First-principles data

At the DFT (r2SCAN) level, rhombohedral Ti8O13 (#148) shows an energy of formation of -3.19 eV per atom.
According to hybrid DFT (HSE06), orthorhombic Cs4Co3F10 (#64) has an energy of formation of -2.69 eV per atom.